First-principles data

Mo1 Nb1 Sn4 (space group I4/mcm, #140) by GGA-PBEsol -> density of states within about 0.4 eV of the Fermi energy 0.592 states/eV per atom, VRH shear modulus G 67.61 GPa, Young's modulus (Voigt–Reuss–Hill average) 170.2 GPa, stiffness matrix element C11 198.2 GPa, stiffness matrix element C12 63.46 GPa, stiffness matrix element C13 75.70 GPa
Al2 N8 Sn3 Zn3 (space group Pm, #6), neutral aluminum vacancy (V(Al)) (site 2 of 2), 32-atom cell by HSE -> density of states within about 0.4 eV of the Fermi energy 0.176 states/eV per atom
La3Ni8Au (space group Cm) by GGA-PBEsol -> density of states within about 0.4 eV of the Fermi energy 0.657 states/eV per atom
Hf2 Ni1 Si2 (space group P4/mbm, #127) by BLYP -> density of states within about 0.4 eV of the Fermi energy 0.394 states/eV per atom